Calculated properties

With PBE+D3, we obtain for AlAsIn5NSb4 [Pm] a cell volume per atom of 29.7 Å^3/atom.
With DFT (PBE), we obtain for an O4TaTi(010) slab [Cmmm] (6.8 Å film) a work function of 3.95 eV.
Calculations on Al at the Ge position (Al_Ge) in GeMgP2 [Pna2_1] (1 in 8) with DFT (r2SCAN) yield a lattice constant a of 6.715 Å, a lattice parameter b of 8.120 Å, a lattice constant c of 6.505 Å, a doped-site bond distance d_avg, averaged over the 4 nearest neighbours of 2.357 Å and a volumetric strain based on volume per atom of 0.135 %.
With EAM (force field), we obtain for an AgCo(10-10) slab [R-3m] (3.9 Å film) a surface energy σ of 1.37 J m-2.
With PET-OMAD-S (machine-learned potential), we obtain for an ordered Zr0.5Ti0.5Si(010) slab [Pmc2_1] (5.1 Å film) a surface energy σ of 2.30 J m-2.
Calculations on a neutral Zn monovacancy (V_Zn) in N2SiZn [R3m] (28-atom cell) with DFT (PBEsol) (remark: doubtful: the moment doesn't fit the electron count, so bands are partly filled on this k-mesh) yield a total magnetic moment per cell of 0.953 Bohr magnetons and a maximum spin magnetic moment on a single atom of 0.085 Bohr magnetons.
Calculations on BrINbO [C2] with PBE+D3(BJ) (remark: without LO-TO splitting) yield a top zone-centre optical mode of 457 cm^-1.
With DFT (PBE), we obtain for cinnabar HgTe a lattice constant a of 4.754 Å and a lattice constant c of 10.43 Å.
With Stillinger-Weber (force field), we obtain for the (10-10) surface of Zn2SSe [P63mc] (10.3 Å film) a surface energy σ of 0.90 J m-2.
With PET-OMAD-S (machine-learned potential), we obtain for a GeSe4Tl2Zn(100) slab [I-42m] (11.9 Å film) a surface energy σ of 0.18 J m-2.
Calculations on BiSb3Se3Te3 [Cm] with vdW-DF yield a computed lowest direct bandgap of 0.193 eV.
With rev-vdW-DF2, we obtain for a F4NaY(11-20) slab [R-3m] (7.9 Å film) an ionization potential of 7.91 eV.
With SevenNet-0 (machine-learned potential), we obtain for BaCoGe2Mn [Fdd2] a VRH shear modulus G of 15.44 GPa and an aggregate Young's modulus Y (VRH) of 42.38 GPa.
With DFT (PBEsol), we obtain for CaHfO6PbTi [Pm] a relative permittivity εr (electronic contribution, averaged over directions) of 5.539 and a static refractive index n(0) averaged over directions of 2.354.
With DFT (PBEsol), we obtain for a neutral Ti monovacancy (V_Ti) in C4Nb2TaTi [P2/m] (32-atom cell, from the pure elements) a ΔEf of 6.11 eV.
Calculations on Zn at the Si position (Zn_Si) in B2Mo5Si [Fmmm] (1 in 4) with DFT (LDA) yield a N(E) within ~0.4 eV of EF of 0.585 states/eV per atom.